DFT results

According to ωB97X-V, the transition state of the gas-phase ligand exchange RuHF4 + BH3 → RuH2F3 + BH2F (quartet path, step 2 of 2) has a B-F bond distance (bond that forms during the reaction) of 1.37 angstrom and a Mayer bond order (MBO) of the B–F bond created during the reaction of 0.92.